## interstitial H near the interface of HfO2 on Ga-terminated GaAs(001), 0.7 Å into the amorphous HfO2 from interface 2, the lower cation-terminated (001) face of GaAs against HfO2, bonded to 1 O at charge +1, bonded to 1 O at charge -1, Fermi level at the VBM of GaAs, against H2 molecules
hybrid DFT (HSE06) results
remark: one site in one model; not checked against measurements
E$_{form}$(q = +1): -1.40 eV

## AlHCp adsorbed on Al/Cu-terminated η2-CuAl(001) (axes b < c < a)
rev-vdW-DF2 results
remark: this method missed its lab check
formation energy referenced to solid Al and gas-phase CH$_4$ and H$_2$: 4.87 eV

## IrO(MeCp) adsorbed on Ir(100)
r²SCAN+rVV10//rev-vdW-DF2 results
remark: the same calculation in rev-vdW-DF2 missed its lab check; an adsorbate's ring lies on the surface, and has nearly left its metal
formation energy (reference phases: Ir(s), CH$_4$(g), H$_2$O(g), H$_2$(g)): 5.46 eV

## adsorbed CH$_3$CHI on Mo(110) with preadsorbed CO at 10.7 per nm², slab area 1.12 × 10⁻¹⁴ cm² per cell
optB88-vdW//rev-vdW-DF2 results
remark: the same calculation in rev-vdW-DF2 missed its lab check on clean surfaces; the layer rearranges into a higher form than its reference, and a lower one may exist; an adsorbed state may be short-lived
energy of formation from CH$_4$(g), HI(g) and H$_2$(g): 2.26 eV